First-principles data

r²SCAN run on SnGa2Y5 (Fmmm, no. 69), neutral Y vacancy (3-fold site), 32-atom supercell, referenced to the pure elements finished: E_f = 2.2 eV